HgO (C2/c) / r²SCAN+rVV10 (remark: without LO-TO splitting) / ω_max(Γ): 577 cm-1